Simulation summary

Formula	Space group	Case	Functional	Remark	Electron affinity [eV]
Ge2O3	-	freestanding sheet	HSEsol	-	1.7
Sb4S2SeTe3	Cm	sheet, 2 layers	r²SCAN+D3(BJ)	doubtful	5.7
CaNbO4(110) surface	P-1	7.5 Å thin film	PBEsol	-	3.0
Pb2ZnO2Cl2	C2/m	freestanding sheet, 1-layer-thick film	rev-vdW-DF2	-	2.7